DFT results

We ran r2SCAN+rVV10 on CuCdAlTe3 (Cm, #8) (remark: no self-trapped carrier was found) and found that its energy gain upon hole self-trapping is 0.00 eV.

We ran r²SCAN on Sc12Co6In (Im-3, #204) and found that its shear modulus of elasticity is 42 GPa and its Young's modulus E is 105 GPa.

We ran r²SCAN on LiRuGe4 (I4/mcm, #140) and found that its total magnetic moment per atom is 0.00 μB/atom.

We ran r2SCAN+rVV10 on the (301) BiInS2 surface (Cmcm, #63) and found that its surface energy γ is 0.30 J/m².